Crystal  Space group  Case  measured  Method  Remark  Result
Pb3As2O8  R-3m  -  Pb3As2O8 (phase not stated): density = 7.8 g/cm³  r²SCAN  -  density 7.92 g/cm³; energy above competing phases 22 meV/atom; cohesive energy 4.27 eV/atom
HfCu  P21/m  -  -  PBE  -  magnetic moment 0.00 μB/atom
PbInPt4La2  P-3m1  -  -  r²SCAN  -  shear modulus 31 GPa; Young's modulus 84 GPa
Co4Mg3Ge4  Immm  double counting: fixed, kelvin: 600  -  PBEsol+DMFT at 600 K with a fixed double counting, paramagnetic  -  paramagnet's gap by DMFT 0.0 eV; mass enhancement by DMFT 1.5; electronic heat capacity coefficient γ by DMFT, per formula unit 30.5 mJ/(mol K²); paramagnet's largest lasting local moment along one axis by DMFT 0.3 μB; largest instantaneous local moment along one axis by DMFT 1.42 μB
Eu2As2O7  C2/m  -  -  r²SCAN  the magnetic order is undecided  magnetic moment 1.26 μB/atom
NiSO4·4H2O  P1  -  NiSO4(H2O)4 (P21/c): formation enthalpy = -502.9 kcal/mol (298 K)  r2SCAN+rVV10  -  formation energy -1.20 eV/atom
SnMnNa2P  P4/nmm  -  -  r²SCAN  -  largest atomic moment 3.75 μB; magnetisation 0.00 T; size of the spin polarisation at Fermi level 0.0 %; lead of parallel spins over the best other order -523 meV per magnetic atom
Ba3SiO3  Cmcm  -  -  r²SCAN  -  density 5.28 g/cm³; cohesive energy 5.27 eV/atom